DFT results

When the (10-17) facet of Bi2SbAs (R3m) is calculated with r2SCAN+rVV10, the γ_surf is 0.49 J/m2. When the (001) facet of YTiNbO6 (P2_1/c) is calculated with r2SCAN, the γ_surf is 1.14 J/m2.